Relaxed structures from a DFT study of the reaction SiH3N(CH3)2* → SiH2N(CH3)2* + H* on Si-terminated tetragonal MoSi2(112) precovered with 4.0 N(CH3)2 per nm²

They can include metastable forms and reference structures, such as a clean host or a free molecule. Learned potentials proposed many of the starting structures, and made any amorphous part.

A slab (C10H30Mo24N5Si60), relaxed in rev-vdW-DF2 with the first 48 atoms held:
129
Lattice="12.8556 0 0 -3.222 9.6417 0 0 0 27.5" pbc="T T F"
Si 3.178 3.18 6
Si 9.606 3.18 6
Si -0.039 6.394 6
Si 6.389 6.394 6
Si 3.172 9.608 6
Si 9.6 9.608 6
Si 5.609 2.397 6.673
Si 12.036 2.397 6.673
Si 2.392 5.611 6.673
Si 8.82 5.611 6.673
Si -0.825 8.825 6.673
Si 5.603 8.825 6.673
Mo 1.581 1.583 7.321
Mo 8.009 1.583 7.321
Mo 4.793 4.797 7.321
Mo 11.22 4.797 7.321
Mo 1.576 8.011 7.321
Mo 8.004 8.011 7.321
Si 3.982 0.769 7.968
Si 10.41 0.769 7.968
Si 0.765 3.983 7.968
Si 7.193 3.983 7.968
Si 3.977 7.197 7.968
Si 10.404 7.197 7.968
Si 3.196 3.199 8.641
Si 9.624 3.199 8.641
Si -0.02 6.413 8.641
Si 6.407 6.413 8.641
Si 3.191 9.627 8.641
Si 9.619 9.627 8.641
Mo 5.597 2.385 9.289
Mo 12.024 2.385 9.289
Mo 2.38 5.599 9.289
Mo 8.808 5.599 9.289
Mo -0.836 8.813 9.289
Mo 5.591 8.813 9.289
Si 1.57 1.571 9.937
Si 7.997 1.571 9.937
Si 4.781 4.785 9.937
Si 11.209 4.785 9.937
Si 1.564 7.999 9.937
Si 7.992 7.999 9.937
Si 4 0.787 10.609
Si 10.428 0.787 10.609
Si 0.784 4.001 10.609
Si 7.212 4.001 10.609
Si 3.995 7.215 10.609
Si 10.423 7.215 10.609
Mo 3.196 3.203 11.249
Mo 9.622 3.197 11.244
Mo 6.399 6.414 11.244
Mo -0.022 6.413 11.256
Mo 3.195 9.62 11.26
Mo 9.618 9.631 11.26
Si 2.4 5.619 11.841
Si 5.623 2.394 11.874
Si 12.041 2.4 11.866
Si 8.83 5.62 11.863
Si -0.818 8.825 11.874
Si 5.615 8.828 11.869
Si 1.569 1.587 12.749
Si 4.797 4.803 12.71
Si 1.558 8.03 12.749
Si 7.995 1.584 12.764
Si 11.203 4.79 12.765
Si 7.979 8 12.781
Mo 4.004 0.799 13.123
Mo 10.438 0.805 13.146
Mo 0.799 4.016 13.147
Mo 7.226 4.02 13.128
Mo 10.417 7.221 13.13
Mo 4.013 7.229 13.16
Si 3.157 3.182 13.817
Si 9.549 3.188 13.823
Si 6.36 6.387 13.831
Si 9.547 9.61 13.843
Si -0.115 6.439 13.851
Si 3.132 9.639 13.853
Si 2.316 5.76 14.277
Si 11.946 2.615 14.487
Si 5.5 2.663 14.482
Si 8.794 5.753 14.486
Si 5.58 8.984 14.491
Si -0.969 9.104 14.484
H 1.129 8.323 16.135
N 5.503 2.602 16.235
N -0.913 2.738 16.227
N 8.814 5.703 16.224
N 5.641 8.766 16.224
N -0.823 9.107 16.229
H 7.497 1.917 16.295
H 0.996 3.62 16.29
H 10.546 6.887 16.341
H 7.664 9.351 16.311
H 7.056 4.55 16.412
H 3.682 8.019 16.438
H 10.024 1.906 16.495
H 0.53 0.363 16.606
H 3.551 3.33 16.555
C 6.571 1.862 16.887
C 4.657 7.975 16.942
C 0.324 8.49 16.869
C 6.937 8.761 16.889
H 6.315 0.788 17.008
C 4.285 2.658 17.025
C 0.136 3.438 16.95
C 7.846 4.991 17.035
C 9.868 6.324 16.999
H 4.952 6.905 17.003
H 7.335 7.733 16.975
H 3.811 1.665 17.145
C 10.809 2.413 17.073
C -1.82 9.612 17.152
H -0.218 4.416 17.334
H 0.063 7.51 17.323
H 10.378 3.328 17.52
H 8.329 4.179 17.611
H 10.462 5.568 17.551
H 0.727 9.135 17.673
H 1.814 0.797 17.764
H 0.476 2.84 17.817
H 7.37 5.674 17.768
H 9.443 7.018 17.75
H 11.114 1.749 17.904
H 6.774 2.278 17.891
H -2.169 8.828 17.851
H 6.855 9.188 17.905
H 4.51 3.058 18.031
H 4.54 8.357 17.973
